Simulation summary

Q: What does r²SCAN give for tetragonal YSc₄Ag₅ (P4/mmm) (remark: metallic, and in good metals electrons carry most of the heat)?
A: The bulk over shear modulus is 2.53, the longitudinal sound speed is 4.47 km/s, the transverse sound speed is 2.28 km/s, the mean sound speed is 2.55 km/s, the Debye temperature is 277 K and the minimum lattice thermal conductivity is 0.67 W/(m K).

Task: estimate the r²SCAN result for tetragonal HfPt₆Cu (P4/mmm).
Answer: resistivity times mean free path along worst axis 10.3 ×10⁻¹⁶ Ω m²

Task: estimate the HSE06 result for SrMn2F6 (C2/m).
Answer: theoretical least direct gap 4.97 eV

Q: What does r²SCAN give for ScAgGa2 (P4/mmm)?
A: The interband ε2 (3 eV) is 12 and the interband ε2 (5 eV) is 7.9.

Task: estimate the r²SCAN result for monoclinic La₃Zn₄Si₂ (C2/m).
Answer: plasma frequency 2.30 eV, rms Fermi velocity 2.71 ×10⁵ m/s, resistivity times mean free path 27.5 ×10⁻¹⁶ Ω m², lowest plasma frequency 1.79 eV, highest plasma frequency 2.70 eV and resistivity times mean free path along best axis 21.1 ×10⁻¹⁶ Ω m²

Q: What does r²SCAN give for monoclinic FeTh₂Se₅ (C2/c)?
A: The sizes of spin moments (with spin-orbit coupling, Fe) is 3.40 μB.

Task: estimate the HSE06 result for hexagonal InF (P6₃/m).
Answer: theoretical band gap 1.4 eV

Task: estimate the r2SCAN+rVV10 result for tetragonal In₂BiSe (I4₁/amd).
Answer: nearest neighbours (In–Se) 2.85 Å and nearest neighbours (In–Bi) 3.03 Å